Computed values

Calculations on a (01-15)-oriented surface of CuSiP in R3m, No. 160 with r2SCAN (remark: may be polar) yield a surface energy γ of 0.67 J/m2.